| Compound | Space group | System | Theory | Remark | Single-band carrier concentration at 295 K from the absolute value of the mean RH [×10²² cm⁻³] | Carrier Hall mobility normalised to a mean free path of 1 nm at 295 K [cm2/V·s] |
|---|---|---|---|---|---|---|
| orthorhombic ZnSrSb2 | Pnma, No. 62 | r2SCAN structure, axes b < c < a | r²SCAN+SOC + Boltzmann transport with a constant mean free path | the same calculation in r2SCAN missed its lab check; without dispersion, so weakly bound layers or chains may lie too far apart; its Fermi surface is small, so slight doping could change this greatly | 0.0258 | 5.12 |
| CrSi2-type tantalum digermanide | - | r2SCAN structure | HSE06 + Boltzmann transport with a constant mean free path | the same calculation in r2SCAN missed its lab check | 1.57 | 2.29 |
| Hf5Pd9P7 | Amm2 | r2SCAN structure, axes a < c < b | r²SCAN + Boltzmann transport with a constant mean free path | this method missed its lab check; the bands' parts of the mean Hall coefficient nearly cancel, so unequal scattering could change even its sign; so anisotropic that a polycrystal's value can lie far from the mean | 1.52 | 0.755 |
| cubic Cu4MgY | F-43m, No. 216 | r2SCAN structure | r²SCAN + Boltzmann transport with a constant mean free path | this method missed its lab check | 8.07 | 0.587 |